Simulation summary

Crystal  Symmetry  Case  Theory  Computed minimum vertical band gap [eV]
H8KLi3N4  I-4, tetragonal  -  vdW-DF-C09  2.369
Cl6CsRbSr2  Amm2, orthorhombic  +0.5% biaxial strain in the (001) plane  HSE06@PBE  6.605